formula	case	method	remark	result
near-interfacial O_i defect in an a-HfO2/a-InGaZn4O7 stack	1.0 Å inside a-InGaZn4O7 from interface 2, coordinated by 2 O (q = +2) or by 2 Hf and 1 Zn (q = -2)	HISS	one site in one model; a metastable level in HSE06; the same calculation in HSE06 missed its lab check	transition level above valence band of amorphous InGaZn4O7 (+2/+1) 1.89 eV
C_O defect near the interface between amorphous Al2O3 and the amorphous InGaZn4O7 beneath it	distance from interface 1 into the amorphous InGaZn4O7: 6.6 Å	HSE06	one site in one model; a metastable level; the glass itself may hold the carrier; includes a wider rearrangement of the stack; this method missed its lab check	transition level above valence band of amorphous InGaZn4O7 (+1/0) 2.15 eV; transition level above valence band of amorphous InGaZn4O7 (-1/-2) 1.94 eV